Calculated properties

## InWO₄ (P2/c)
r2SCAN results
formation energy: -2.01 eV/atom

## Pd4Au3Al (C2/m)
r2SCAN results
bulk modulus: 166 GPa

## YCo(CN)₆ (P6₃/mmc), (101̄0) surface, spin polarization neglected
r2SCAN results
ionization potential: 7.29 eV

## SrNi₃ (R3̄m)
r2SCAN results
shear modulus: 39 GPa
Young's modulus: 104 GPa

## Ba₈La₁₅SbO₃₂ (R3̄m), (101̄1) surface
r2SCAN results
surface energy: 0.68 J/m2

## V₃N₂ (R3̄c), native N interstitial (Nᵢ)
r2SCAN results
binding energy of one added N atom: 0.75 eV
volume that one added N atom takes up: 3.2 Å³
change of the cell's net moment with one N atom added: 0.00 μB

## Ca2TiO4 (I4/mmm)
r2SCAN+rVV10 results
volume: 12.3 Å³/atom

## Cu₂MgSiSeS₃ (Cm)
HSE06 results
computed least direct gap: 2.68 eV
computed band gap with spin-orbit coupling: 2.67 eV
density: 3.74 g/cm³
energy above competing phases: 7 meV/atom

## Lu₃NbO₇ (C222₁)
derived from a search for surface states (r2SCAN) results
share of the crystal's semilocal gap that the face keeps: 98 %

## RhBi3 (Pnma)
r2SCAN+rVV10 results
formation energy: -0.13 eV/atom

## Fe₂Co₅Ni₅ (C2/m)
r2SCAN results
largest atomic moment: 3.02 μB
magnetisation: 1.64 T
size of the spin polarisation at Fermi level: 62 %
lead of parallel spins over the best other order: 80 meV per magnetic atom

## Zr2InN (P63/mmc)
r2SCAN results
mean linear thermal expansion at 300 K in the full quasi-harmonic approximation by r2SCAN: 8.5 10⁻⁶/K
share of the positive part of the expansion at 300 K that modes with a negative Grüneisen parameter cancel, by r2SCAN: 0.00 %

## Zr3GeO8 (I-42m), wavelength: 589
HSE06 results
refractive index at 589 nm on HSE06's bands: 2.08
birefringence at 589 nm on HSE06's bands: 0.067

## LiTi3O6 (Cm)
r2SCAN results
density: 4.00 g/cm³
energy above competing phases: 13 meV/atom
cohesive energy: 6.42 eV/atom
states at Fermi level: 0.33 per eV per atom

## Cu2TiAl (Fm-3m), (111) surface
r2SCAN results
surface energy: 2.08 J/m2

## LiScGeO₄ (Pnma), (0 1 0) surface
r2SCAN results
surface energy: 1.06 J/m2

## Cu₂B₂Te₃Se (C2)
r2SCAN results
formation energy: 0.04 eV/atom

## Y₃N₂ (Fddd)
r2SCAN+D4 results
formation energy: -1.57 eV/atom

## YMg₂Cu₉ (P6₃/mmc)
r2SCAN results
volume: 14.2 Å³/atom

## Ba₃NiNb₂O₉ (P3̄m1), neutral O vacancy (V_{O}), in the oxygen-rich limit
r2SCAN results
formation energy: 5.72 eV

## ZnInON (Pca21)
HSE06 results
computed least direct gap: 1.35 eV
computed band gap with spin-orbit coupling: 1.35 eV
density: 6.37 g/cm³
energy above competing phases: 74 meV/atom

## TaTeS (P21/m)
r2SCAN+rVV10 results
elongation of the equilibrium shape: 1.11
flatness of the equilibrium shape: 2.5
share of the equilibrium shape on its main form of face: 48 %
mean surface energy of the equilibrium shape: 0.389 J/m²
formation energy of a 5 nm particle: -0.709 eV per atom
sphericity of the equilibrium shape: 0.79

## BaSm₂O₄ (Pnma)
r2SCAN results
elongation of the equilibrium shape: 1.132
flatness of the equilibrium shape: 1.11
share of the equilibrium shape on its main form of face: 24 %
mean surface energy of the equilibrium shape: 1.01 J/m²
formation energy of a 5 nm particle: -3.344 eV per atom
sphericity of the equilibrium shape: 0.93

## Ti₃V₂Si₃ (P6₃/mcm)
PBEsol, quasi-harmonic to first order results
mean linear thermal expansion at 300 K by PBEsol: 7.2 10⁻⁶/K
mean linear thermal expansion from 300 to 1000 K by PBEsol: 8.1 10⁻⁶/K
mean Grüneisen parameter at 300 K by PBEsol: 1.41
thermal pressure coefficient at 300 K by PBEsol: 3.63 MPa/K
thermal expansion along a at 300 K by PBEsol: 5.6 10⁻⁶/K
thermal expansion along b at 300 K by PBEsol: 5.6 10⁻⁶/K